First-principles data

## InGa4P2As3 (space group I-4m2), (100) surface, 4.0 Å film
HISS results
remark: doubtful: it includes the strain energy of another functional's geometry
specific surface energy: 0.61 J m⁻²

## La6IrTe2 (space group P-62m, No. 189)
optPBE-vdW results
N(E) within ~0.4 eV of EF: 1.102 states/eV per atom

## Rb2TeBr4I2 (space group I4/m, No. 87), (101)-oriented surface, thickness t = 19.1 Å
PET-MAD-S 1.6+D3(BJ) (machine-learned potential) results
specific surface energy: 0.13 J m⁻²

## Mg2ZnS2Se (space group Cmc21, No. 36), point defect Ga_{Zn}, 1/8 substitution
DFT (r2SCAN) results
total spin moment ms of the cell: 1 μB
largest single-site spin moment (m_max): 0.269 μB

## Ga5BAs6 (space group P1, No. 1)
r²SCAN0 results
computed largest energy gap near the Fermi level: 1.833 eV
computed HOMO-LUMO gap: 1.833 eV

## SrZnO2 (space group R-3m)
DFT (PBEsol) results
bulk modulus B: 67 GPa

## PdNi5Se8 (space group I-4m2, No. 119)
DFT (r2SCAN) results
lattice parameter a: 7.103 Å
c: 10.04 Å

## La2Cu2Ga (space group P4/mbm, No. 127)
SevenNet-l3i5 (machine-learned potential) results
formation energy per atom: -0.32 eV/atom

## Zr2Nb (space group P4/nmm, No. 129), neutral point defect V_{Nb}, Nb-rich limit, 24-atom supercell
DFT (r2SCAN) results
energy of formation: 2.11 eV

## PtAu2 (space group I4/mmm, No. 139), point defect Fe_{Pt}, 1/9 substitution
r²SCAN+rVV10 results
remark: doubtful
substitutional energy: -0.11 eV

## La3ZnIn2 (space group P4/mmm, No. 123), (110)-oriented surface, thickness t = 10.6 Å
DFT (r2SCAN) results
avg. NN distance rNN: 3.275 Å
vertical distance between the film's topmost and bottommost nuclei: 8.417 Å
smallest interatomic separation: 3.121 Å

## Hf3Rh2NiGa3 (space group P31m, No. 157)
DFT (r2SCAN) results
N(E) within ~0.4 eV of EF: 0.462 states/eV per atom